Calculated properties

Mo(110) surface with a 1/2 ML (2×1) oxygen overlayer in threefold sites, surface Mo atom (bonded to O and 10 Mo, and to Cl of the adsorbate; 1.1 Å below the adsorbate-free surface's top heavy atom; one of 3 alike) beside the adsorbed product of the step HfCl4 → HfCl3* + Cl*, surface concentration Γ = 0.89 nm⁻² by r2SCAN ΔSCF on r2SCAN+rVV10 geometries (remark: its lab check passed, but had no case like this; the product may have lower forms) → core-level Mo 3d5/2 binding energy (from the Fermi level, calibrated to one measured line) 228.10 eV, core-level Mo 3d5/2 binding-energy shift (relative to the substrate's own line) 0.20 eV, initial-state part of the Mo 3d5/2 shift (relative to the substrate's own line) 0.35 eV, final-state (screening) part of the Mo 3d5/2 shift (relative to the substrate's own line) -0.15 eV